Simulation summary

wurtzite BP
functional: LDA
length of lattice vector a: 3.158 angstrom
c lattice constant: 5.241 angstrom

Ta (Im-3m)
functional: PBE
length of lattice vector a: 3.321 angstrom
ρ: 16.41 g cm⁻³
average nearest-neighbour interatomic distance: 2.876 angstrom
mean bond length at the Ta site for 8-fold coordination: 2.876 angstrom
measured: a = 3.303 Å (293 K, X-ray diffraction), density = 16600 kg/m³ (at STP)

WMoS<sub>3</sub>Se (#156), substitutional niobium on the tungsten site (Nb<sub>W</sub>), 1 out of 4
functional: rev-vdW-DF2
length of lattice vector a: 3.228 angstrom
c lattice constant: 12.37 angstrom
mean dopant–neighbour distance over the 6 closest atoms: 2.454 angstrom
volume change per atom: 0.243 %

Ga<sub>4</sub>SeS<sub>3</sub> (#156), substitutional iodine on the selenium site (I<sub>Se</sub>), biaxial ε<sub>∥</sub> = -2.4% on (0001), doping level 1/4
functional: PBE+D3(BJ)
length of lattice vector a: 3.546 angstrom
c lattice constant: 15.85 angstrom
mean dopant–neighbour distance over the 3 closest atoms: 2.751 angstrom
volume change per atom: 0.119 %

Zn4CdS5 (I-4m2), Li substituting for Zn (site 1 of 2), 25% Li
functional: PBEsol
length of lattice vector a: 3.749 angstrom
c lattice constant: 29.07 angstrom
mean dopant–neighbour distance over the 4 closest atoms: 2.438 angstrom
volume change per atom: 0.719 %

ZrTi4N5 (R-3m)
functional: PBEsol
length of lattice vector a: 3.024 angstrom
c lattice constant: 37.09 angstrom

wurtzite ZnSe (#186), substitutional sulfur on the selenium site (S<sub>Se</sub>), 1 out of 18
functional: PBEsol
length of lattice vector a: 3.971 angstrom
c lattice constant: 6.524 angstrom
mean dopant–neighbour distance over the 4 closest atoms: 2.347 angstrom
volume change per atom: -0.844 %

B2 RuTi (#221), substitutional zinc on the titanium site (Zn<sub>Ti</sub>), 25% Zn doping
functional: r2SCAN
length of lattice vector a: 3.045 angstrom
mean dopant–neighbour distance over the 8 closest atoms: 2.637 angstrom
volume change per atom: -2.381 %

La<sub>2</sub>YScO<sub>6</sub> (lanthanum yttrium scandium oxide) (#38)
functional: PBEsol
length of lattice vector a: 3.752 angstrom
unit-cell edge length b: 9.263 angstrom
c lattice constant: 8.475 angstrom

AgRhO<sub>2</sub> (silver rhodium oxide) (#194)
functional: PBEsol
length of lattice vector a: 3.056 angstrom
c lattice constant: 12.41 angstrom
ρ: 8.029 g cm⁻³
average nearest-neighbour interatomic distance: 2.048 angstrom
smallest interatomic separation: 2.030 angstrom

Ge3Si (R-3m), under +1% of biaxial strain in the (0001) plane ({111} on the underlying cubic axes)
functional: PBE
length of lattice vector a: 4.057 angstrom
c lattice constant: 39.17 angstrom

MgZn3O4 (Amm2), Ga substituting for Zn (site 1 of 2), 1 in 12
functional: PBE
length of lattice vector a: 3.286 angstrom
unit-cell edge length b: 6.559 angstrom
c lattice constant: 9.218 angstrom
mean dopant–neighbour distance over the 4 closest atoms: 1.910 angstrom
volume change per atom: 0.729 %